Task: estimate the ωB97M-V/SMD//B3LYP-D4 result for the second transition state in the aqueous cleavage of the W-O bond of WO2(OH)-OWO2OH (a cluster model of WO3) by H3PO4 (1 further explicit water, etchant at 1 mol/L, a path on which the metal first binds the new group; at this point: W-O forms).
Answer: Wiberg bond order between the central W and the leaving O 0.81, q_IAO(central W) 2.07 e, IAO charge on the leaving O -0.78 e and Wiberg bond index of the forming W–O bond 0.11

Q: What does ωB97M-V/SMD//B3LYP-D4 give for the third transition state in the aqueous cleavage of the W-O bond of WO2(OH)-OWO2OH (a cluster model of WO3) by H2O2 (keeping its O-O bond) (3 further explicit waters, etchant at 1 mol/L, a path on which the metal first binds the new group; at this point: W-O breaks and H transfer)?
A: The Wiberg bond order between the central W and the leaving O is 0.73, the q_IAO(central W) is 2.07 e and the IAO charge on the leaving O is -0.82 e.